potassium nickel vanadium chloride (K2NiVCl6) (P21/c) by r2SCAN → D_calc 2.92 g/cm^3, E_compound − E_competing phases 35 meV atom⁻¹, cohesion energy 3.59 eV/atom
intermetallic TmCoNi2Be2 (Cmmm) by PBE → D_calc 8.33 g/cm^3, DOS at the Fermi level 0.53 per eV per atom
K2WAs2 (Ibam) by r2SCAN → D_calc 4.51 g/cm^3, E_compound − E_competing phases 56 meV atom⁻¹, cohesion energy 3.50 eV/atom
lithium tantalum nitride (LiTaN2) (R-3m) by r2SCAN → D_calc 8.61 g/cm^3, E_compound − E_competing phases 47 meV atom⁻¹, cohesion energy 6.01 eV/atom
Fr2MnTeO6 (P-3m1) by r2SCAN+U → D_calc 6.15 g/cm^3, E_compound − E_competing phases 21 meV atom⁻¹
Ge4H9Br7 (P1) by r2SCAN+D4 → D_calc 3.11 g/cm^3
CsLi4I3Cl2 (P-4m2) by r2SCAN+rVV10 → D_calc 3.60 g/cm^3, E_compound − E_competing phases 32 meV atom⁻¹, cohesion energy 3.15 eV/atom
Hf3Mn2Si3 (P63/mcm) by r2SCAN → D_calc 9.43 g/cm^3, cohesion energy 5.55 eV/atom, DOS at the Fermi level 0.416 per eV per atom
AlHSe (I212121) by r2SCAN+rVV10 → D_calc 2.93 g/cm^3, E_compound − E_competing phases 132 meV atom⁻¹, cohesion energy 3.38 eV/atom
intermetallic LiTiRuGa (F-43m) by r2SCAN → D_calc 6.73 g/cm^3, cohesion energy 4.27 eV/atom, DOS at the Fermi level 0.877 per eV per atom
intermetallic Y6Pd2Sn (Immm) by r2SCAN → D_calc 5.89 g/cm^3, E_compound − E_competing phases 46 meV atom⁻¹, cohesion energy 4.65 eV/atom, DOS at the Fermi level 0.74 per eV per atom
cesium potassium chloride (CsK4Cl5) (P4/nmm) by r2SCAN+rVV10 → D_calc 2.36 g/cm^3, E_compound − E_competing phases 31 meV atom⁻¹, cohesion energy 3.37 eV/atom